Compound, Space group, Case, Method, E_form [eV per atom], experiment
K3ScF6, Ia-3, -, r2SCAN, -3.5, -
Nb3Th2AuO12, "C2/c, monoclinic", -, r2SCAN, -3.0, -
CaCrTeO6, P-31c, -, r2SCAN, -2.0, -
La2Pd6Si, R-3m, -, r2SCAN, -0.9, -
AcCsTe2, "R-3m, rhombohedral", -, r2SCAN+rVV10, -1.8, -
Sb2P3N7, "P-421m, tetragonal", -, r2SCAN+rVV10, -0.2, -
NiHoGe3, "Cmmm, orthorhombic", -, r2SCAN, -0.6, -
Mg2SrP2, "P-3m1, trigonal", -, HSE06, -1.1, -
MgZn3Pt2O8, Cmm2, -, r2SCAN, -1.4, -
ZnTa2O6, P321, -, r2SCANh, -2.8, -
Pt8Co, "Immm, orthorhombic", -, r2SCAN, -0.1, -
Zn2CdMgSe4, "I-4, tetragonal", -, r2SCAN+rVV10, -0.9, -
AlNiO2, "R-3m, rhombohedral", -, LDA, -2.3, -
V3In2Cl8, "R-3m, rhombohedral", -, r2SCAN+rVV10, -1.5, -
BaO2, Pnma, -, r2SCAN+rVV10, -2.1, BaO2 (I4/mmm): formation enthalpy -629.09 kJ/mol (298 K)
LaC9, Amm2, -, r2SCAN+rVV10, -0.1, -
Al4GaN5, "R3m, rhombohedral", -, r2SCAN+rVV10, -1.5, -
Ir4TiHfSc2, "Pmm2, orthorhombic", -, r2SCAN, -0.9, -
In2La4Se7, "P21/m, monoclinic", -, r2SCAN+rVV10, -1.8, -
NaLi2SrCaPN4, P21, -, HSE06, -0.8, -
CuPt, "P63/mmc, hexagonal", -, revTPSS, -0.1, -
La3NiAlO7, P63, -, r2SCAN, -3.2, -
Co4(HPO2Cl)(H2PO2)3Cl4·4H2O, "P1, triclinic", -, r2SCAN+U+rVV10, -1.2, -
ZnRe6Mo2W3Hf6, "C2, monoclinic", -, r2SCAN, -0.3, -
AgLa2CsSe4, "R3m, rhombohedral", -, r2SCAN+rVV10, -1.8, -
ZnMgCaAs2, "P3m1, trigonal", -, HSE06, -0.9, -
Ga15In16Si2P31, "Pm, monoclinic", no spin, r2SCANh, -0.4, -
V5KSe8, "C2/m, monoclinic", -, r2SCAN, -1.1, -
HfHgO3, "P21/m, monoclinic", -, HSE06, -2.2, -
AuBi7K24Cl48, "P-1, triclinic", -, HSEsol, -1.7, -
SnIn2CdN4, "I-4, tetragonal", -, r2SCAN+rVV10, 0.0, -
LiCuSiS3, P21, -, r2SCAN+rVV10, -0.9, -